Calculated properties

Formula & Symmetry & Case & Theory & Remark & Result \\
\hline
Au$_{8}$O$_{3}$S & P$\bar{4}$2m & - & MACE-MPA-0 (machine-learned potential) & - & lowest optical-branch frequency at the BZ center (negative for an imaginary mode) 11.60 cm-1 \\
tetradymite-type Sb2SeTe2 & R-3m & +2.25% biaxial strain in the (0001) plane, other dimensions held & PBE+D3(BJ) & - & lowest optical-branch frequency at the BZ center (negative for an imaginary mode) 45.81 cm-1 \\
HgCd$_{3}$S$_{3}$Se & Pm & - & Stillinger-Weber (force field) & - & lowest optical-branch frequency at the BZ center (negative for an imaginary mode) 67.78 cm-1 \\
C11b NbSi$_{2}$ & - & (001) biaxial strain, ε = +1% & r2SCAN & - & lowest optical-branch frequency at the BZ center (negative for an imaginary mode) 245.9 cm-1 \\
hexagonal diamond Si & P6$_{3}$/mmc & - & LAK & - & lowest optical-branch frequency at the BZ center (negative for an imaginary mode) 134.5 cm-1 \\
TiSi$_{3}$O$_{8}$ & Cmmm & - & PBEsol & - & lowest optical-branch frequency at the BZ center (negative for an imaginary mode) 141.7 cm-1 \\
magnesium cadmium zinc telluride (MgCdZn$_{2}$Te$_{4}$) & Pm & - & PET-OMAD-S (machine-learned potential) & - & lowest optical-branch frequency at the BZ center (negative for an imaginary mode) 27.77 cm-1 \\
niobium tungsten titanium oxide (NbW$_{2}$TiO$_{8}$) & Cmmm & - & PET-OMat-S (machine-learned potential) & doubtful: it relaxed to a cell whose proportions differ from the given one's by over 8% & lowest optical-branch frequency at the BZ center (negative for an imaginary mode) -221.3 cm-1 \\
palladium nickel silicide (Pd$_{2}$NiSi$_{6}$) & I4/mmm & using the Co$_{2}$NiSi$_{6}$ cell parameters & PET-OMat-S (machine-learned potential) & - & lowest optical-branch frequency at the BZ center (negative for an imaginary mode) 77.47 cm-1 \\
ordered In$_{0.5}$Al$_{0.5}$P & P3m1 & (0001) biaxial strain, ε = -0.5% & PBE & - & lowest optical-branch frequency at the BZ center (negative for an imaginary mode) 46.90 cm-1; direction-averaged optical dielectric constant 9.268 \\
ruthenium nickel germanide (RuNiGe$_{2}$) & Pmc2$_{1}$ & - & PET-OMat-S (machine-learned potential) & - & lowest optical-branch frequency at the BZ center (negative for an imaginary mode) 97.91 cm-1 \\
t-Te & - & (0001) biaxial strain, ε = +2% & PBE+D3(BJ) & - & lowest optical-branch frequency at the BZ center (negative for an imaginary mode) 82.79 cm-1 \\